Calculated properties

Q: What does PBEsol+SOC + Landauer transport give for Ta-decorated Σ3 (112)[11̄0] coherent twin boundary of bcc W (replacing W, 1.36 solute atoms per nm²) (remark: the same calculation in r2SCAN missed its lab check on pure metals' clean boundaries; the solute hardly binds there; the solute's site lies off the boundary plane; may not be converged)?
A: The excess specific resistance relative to the clean boundary is 0.040 fΩ m², the resistance-area product is 1.23 fΩ m², the mean electron reflectivity is 49.0 % and the Landauer conductance divided by cross-sectional area is 0.3989 ×10¹⁵ S/m².

Task: estimate the ωB97M-V/SMD//B3LYP-D4 result for Si-C bond scission in Si(OH)F₂-CH₃ (low-k SiCOH cluster model) by aqueous F⁻ in the presence of NH₄⁺ (associative alternative to the most favorable pathway found, 1 M etchant as a preformed complex, 3 added explicit waters) (remark: this method missed its lab check).
Answer: overall free-energy barrier ΔG‡ (25 °C, largest climb from the reactants or any earlier minimum) 152.0 kJ/mol

Task: estimate the DD-PBE0 on HSE06 geometries result for Si on Y's site next to interstitial H in cubic Y2O3 (Ia-3) (charge +1, spin 1/2, on the Y site with 6 O at a mean 2.28 Å, about C1 symmetry, nucleus: Si with 3 O at 1.66 to 1.67 Å, part of the defect and with the most spin) (remark: this charge is never the stable one; the isotropic part lacks core polarization).
Answer: isotropic HFCC of ²⁹Si -868 MHz and b(²⁹Si) (A∥ = a + 2b) -49.3 MHz

Q: What does r2SCAN give for interstitial fluorine near the interface between amorphous HfO₂ and the underlying amorphous InGa₃Zn₂O₈ (on the a-InGa₃Zn₂O₈ side, 5.4 Å from interface 1, bonds: 1 Ga at charge +1, 2 Zn at charge -1) (remark: one site in one model; shallow levels aren't counted; includes a wider rearrangement of the stack; the defect moves or rebonds away from this site)?
A: The stable defect charge at EF − EV = 0, with EV that of a-InGa₃Zn₂O₈ is 1 e and the defect charge state with the Fermi level at the conduction band edge of amorphous InGa₃Zn₂O₈ is -1 e.

Task: estimate the PBEsol result for the band of the bend of NH bonded to C and Si (mixed with the antisymmetric deformation of CH3 bonded to C; the higher in wavenumber of 2 such; one mode per cell) at the reacting site before the step O-H* + O-SiH2(NHtBu)* → (O)2SiH2* + tBuNH2 (earlier: SiH2(NHtBu)2 binds at O-H and loses NHtBu as tBuNH2) on amorphous InGaZnO₄ surface with 6.9 OH groups per nm² (supercell cross-section 1.2 nm²) (remark: not checked against measurements; one small patch, and a learned potential made the glass; rough, from few k-points).
Answer: IR intensity per cell summed over both in-plane directions 6.8 km/mol

Q: What does PBEsol on HSE06 geometries give for Ag on Ti's site in rutile TiO2 (P42/mnm) (charge 0, spin 1/2, about D2h symmetry, nucleus: Ti with 6 O at 1.90 to 2.01 Å, 3.6 Å from the atom with the most spin, mean of 4 alike) (remark: hardly checked against measurements for such a metal; this charge is never the stable one)?
A: The ⁴⁷Ti isotropic hyperfine coupling constant is 0.43 MHz and the axial component of the ⁴⁷Ti hyperfine tensor, (A∥ − a_iso)/2 is -0.71 MHz.

Q: What does transition-state theory on RPBE//r²SCAN+rVV10 give for the etch step (*N)3Si(OH) + H2O(g) → (*N)2Si(OH)2 + *NH (H2O breaking the Si-N back bond, with a neighbouring group of the surface as the proton's relay) on β-Si3N4(10-10) with 4.5 NH2 and 4.5 NH per nm² (1.32 nm² cell) (remark: r2SCAN+rVV10 missed its lab check on barriers)?
A: The log base 10 of the number of barrier crossings per second per open site from the gas at 25 °C and 1 Torr is -41.4, the log base 10 of the number of barrier crossings per second per open site from the gas at 250 °C and 1 Torr is -23.0, the log base 10 of the number of barrier crossings per second per open site from the gas at 600 °C and 1 Torr is -13.1 and the log₁₀ of the surface reaction rate constant k (s⁻¹) from the adsorbed state at 25 °C is -33.6.

Q: What does ωB97M-V/SMD//B3LYP-D4 give for the aqueous-phase reaction SiH₃-SiH₃ + OH⁻ (Si–Si cleavage, Si cluster model) (6 extra explicit H2O, [etchant] = 1 M, associative pathway) (remark: this method missed its lab check; the change with temperature is unreliable)?
A: The overall free-energy barrier ΔG‡ (80 °C, largest climb from the reactants or any earlier minimum) is 56.9 kJ/mol and the common logarithm of the transition-state theory (TST) rate per bond per second in 1 molar etchant at 80 °C is 4.5.

Q: What does HSE06-D3(BJ)//r²SCAN+rVV10 give for the etch step (*As)2(*AsH)InBr → the surface without it + InBr(g) (InBr leaving; once the site has reacted with 1 HBr) on (110)-oriented InAs with a clean surface (1.57 nm^2 surface supercell) (remark: not checked against measurements; the products lie above the transition state; the saddle covers only part of the step)?
A: The E_act is 2.40 eV and the overall energy barrier, desorption included (largest energy rise from any state to any later state) is 2.98 eV.

Q: What does rev-vdW-DF2 on r²SCAN+rVV10 geometries give for the reaction Al-O + HF → Al-F + H-O of one molecule with one Al-O bond in a-MgAl₂O₄ (for cleavage of one 1.75 Å bond chosen for its low final-state energy, with attack on Al bound to 4 O and the leaving O bridging 2 Al and 1 Mg at 96° and 132° to the cleaved bond) (remark: the same calculation in r2SCAN+rVV10 missed its lab check on reaction energies; a learned potential made the glass; other bonds change too; the search is unsure in glasses with a metal; the molecule falls apart with no barrier; the attacked bond doesn't fully break; includes a lasting rearrangement of the glass)?
A: The E(product) − E(empty glass) − E(free molecule) is -1.87 eV.

Task: estimate the HISS result for oxygen vacancy near the a-SiO₂/a-InGaZnO₄ interface (model 2) (0.5 Å deep in a-InGaZnO₄, measured from interface 1) (remark: one site in one model; one charge is only metastable; the glass itself may hold the carrier; includes a wider rearrangement of the stack; the same calculation in HSE06 missed its lab check).
Answer: ε(0/-2) − E_VBM, a-InGaZnO₄ 4.10 eV

Task: estimate the optB88-vdW//rev-vdW-DF2 result for the WOF₄* → WOF₃* + F* step on Si-terminated t-WSi₂(112) at a N(CH₃)₂ precoverage of 3.2 nm⁻² (cell cross-section 1.24 nm^2) (remark: the same calculation in rev-vdW-DF2 missed its lab check on clean surfaces' barriers; DFT didn't follow the whole path; the clean surface's value is doubtful).
Answer: ΔΔE_TS (covered − clean, each vs. gas phase) 0.18 eV

Q: What does LAK on r²SCAN geometries give for an O atom (bonded to 1 In, 1 Ga and 2 Zn at 1.85 to 2.33 Å) in amorphous In-Ga-Zn oxide (In:Ga:Zn = 2:1:3) (defect-free, quenched sample 4) (remark: such values missed their lab check; a learned potential made the glass)?
A: The ¹⁷O QCC (C_Q) is 2.04 MHz.

Q: What does G0W0@ωB97X-D3(BJ)//ωB97X-D3(BJ) give for gaseous MoOCl(OtBu) (name: (tert-butoxo)chlorooxomolybdenum) (remark: not checked against measurements)?
A: The EB of occupied level 19 (numbered from the HOMO, degenerate levels grouped) is 14.6 eV, the EB of occupied level 20 (numbered from the HOMO, degenerate levels grouped) is 14.6 eV, the EB of occupied level 21 (numbered from the HOMO, degenerate levels grouped) is 14.6 eV, the EB of occupied level 22 (numbered from the HOMO, degenerate levels grouped) is 16.0 eV, the EB of occupied level 23 (numbered from the HOMO, degenerate levels grouped) is 16.6 eV and the EB of occupied level 24 (numbered from the HOMO, degenerate levels grouped) is 19.0 eV.

Task: estimate the r2SCAN result for an In atom (neighbours O at 2.11, 2.12, 2.16 and 2.21 Å; H at 1.92 Å; nearest metal Zn at 2.99 Å; 1.92 Å from the defect) at an O vacancy holding one H (charge 0; as H on metal; the missing O was bonded to 1 In, 1 Ga and 1 Zn; nearest metals In at 2.0 Å, Zn at 2.2 Å, Ga at 2.4 Å, Zn at 3.1 Å and Zn at 3.2 Å) in amorphous In-Ga-Zn oxide (In:Ga:Zn = 1:1:2) (remark: not checked against measurements; a learned potential made the glass; it may ionize in a larger cell; this method's Ga and In couplings were 30 to 70% too small in two measured radicals; the isotropic part lacks core polarization; this form is never the stable one in HSE06).
Answer: ¹¹⁵In hyperfine tensor average (Axx + Ayy + Azz)/3 1630 MHz, smallest-magnitude principal value of the ¹¹⁵In hyperfine tensor 1598 MHz, intermediate-magnitude principal value of the ¹¹⁵In hyperfine tensor 1600 MHz and ¹¹⁵In A-tensor principal value (largest by absolute value) 1693 MHz

Task: estimate the r2SCAN result for Al on Zn's site next to Li on Zn's site in zinc-blende ZnSe (F-43m) (charge 0, Cs symmetry, local vibrational mode: the 6th highest of 6).
Answer: harmonic vibrational wavenumber 344 cm⁻¹

Q: What does r2SCAN give for the recoil ejection of HfF from the surface of fluorinated m-HfO₂(1̄11) (18.3 F/nm²) (kick along the outward surface normal applied to HfF as a unit, bridging ligands included, 4 Hf-O, 3 Hf-F and 1 F-Hf surface bonds, Hf 2.72 Å beneath the topmost atom, 1.31 nm² supercell, T = 0 K) (remark: on a coarse k-mesh that may miss the band edges)?
A: The theoretical pre-recoil slab bandgap is 5.45 eV.

Q: What does PBEsol give for rutile TiO2 with 4 interstitial H and 1 Ti vacancy in 16 formula units (energetically most favorable arrangement found, no external stress, P1 space group, axes of the rutile parent cell with a ≤ b, single-domain fixed-cell response at 0 K) (remark: the same calculation in r2SCAN+rVV10 missed its lab check; the rutile cell can't hold a distortion that may lower it; a very soft mode makes the permittivity uncertain along one axis; functionals disagree over twofold along one direction; the cell is polar, so this may be a frozen ferroelectric's response; undoped rutile TiO2 comes out much too soft)?
A: The directionally averaged static relative permittivity εr is 312, the static relative permittivity along the a axis is 224, the b-axis static dielectric constant is 195 and the c-axis static dielectric constant is 520.

Task: estimate the PBE0-D3(BJ)//ωB97X-D3(BJ) result for the gas-phase dissociative ionization e⁻ + P(NH2)(OtBu)2 → P(OtBu)2⁺ + NH2 + 2 e⁻ (remark: not checked against measurements).
Answer: minimum energy thermochemically required for the reaction at 0 K 9.37 eV

Task: estimate the PBEsol on rescaled r²SCAN geometries result for Br at a vacancy trap on the Ni sublattice of Ni₂Al₃ (P3̄m1) (Br adjacent to 7 Al) (remark: not checked against measurements; the lowest interstitial has a host atom off its site, which may take a high barrier to reach).
Answer: interstitial Br–vacancy binding energy without zero-point correction (positive = attractive) 1.34 eV and energy released when the vacancy captures an interstitial Br atom (positive if exothermic, with r²SCAN zero-point correction) 1.34 eV

Q: What does HSE06 on r²SCAN geometries give for an O atom (bonded to 2 Ga and 1 Zn; 2.99 Å from the defect) at an O vacancy holding one H (charge +1; as H on metal; the missing O was bonded to 2 Ga and 2 Zn; nearest metals Ga at 1.8 Å, Ga at 2.1 Å, Zn at 2.4 Å, Zn at 2.4 Å and Zn at 3.5 Å) in gallium zinc oxide (amorphous, 1 Ga per 1 Zn) (remark: such values missed their lab check; a learned potential made the glass)?
A: The ¹⁷O QCC (C_Q) is 5.94 MHz.

Task: estimate the HSE06-D3(BJ)//r²SCAN+rVV10 result for the etch step *GaCl2 + HCl(g) → *GaCl2-Cl + H (on 1 N), where Cl is shared with Ga and Ga (HCl splitting its H-Cl bond) on GaN(0001), with three Cl for every four top Ga atoms (1.05 nm² cell) (remark: not checked against measurements; the polar slab has an unscreened field).
Answer: E_ads of the reactant prior to reaction (more negative = stronger binding) -0.22 eV and ΔE_rxn (separated reactants → product) 0.78 eV

Task: estimate the r²SCAN+rVV10 result for the reaction Ge-Se + HCl → Ge-Cl + H-Se of one molecule with one Ge-Se bond in a-GeSe (at one 2.41 Å bond picked for a low transition state, with the attacked Ge bonded to 1 Se and 3 Ge, and the leaving Se to 2 Ge at an angle of 113° to the bond, at the transition state) (remark: a learned potential made the glass; the attacked bond doesn't fully break).
Answer: imaginary normal-mode frequency with the remainder of the glass matrix immobilized 193 cm⁻¹, Ge(attacked)–Se(leaving) distance 2.55 Å, distance from the molecule-derived Cl to the attacked Ge site 2.69 Å, distance between the Cl of the molecule and the transferred H 2.05 Å and d(Se_leaving–H_transferred) 1.53 Å

Q: What does RPBE//rev-vdW-DF2 give for the reaction Pt(acac)2(g) + 23 O3(g) → Pt(s) + 10 CO2(g) + 23 O2(g) + 7 H2O(g) (acac: acetylacetonate) (remark: this method missed its lab check, putting depositions too far uphill)?
A: The ΔEel for the reaction is -81.91 eV, the Gibbs free energy change at 200 °C for gaseous reactants and products each at 1 bar is -92.66 eV, the Gibbs free energy change at 300 °C for gaseous reactants and products each at 1 bar is -94.96 eV and the Gibbs free energy change at 400 °C for gaseous reactants and products each at 1 bar is -97.20 eV.